Computed values

zinc oxide (ZnO), complex of a Zn vacancy and a Li atom occupying a Zn lattice site, charge -1, spin 1, about C1 symmetry, nucleus: Zn with 4 O at 1.90 to 2.02 Å, 3.92 Å from the atom with the most spin
functional: DD-PBE0 on HSE06 geometries
remark: the isotropic part lacks core polarization
isotropic ⁶⁷Zn hyperfine coupling a: -8.57 MHz
axial ⁶⁷Zn hyperfine coupling b (A∥ = a + 2b): -0.92 MHz